When Sb3OTe3 [P63/m, hexagonal] is calculated with r2SCAN+rVV10, the net moment is 0.00 μB/atom.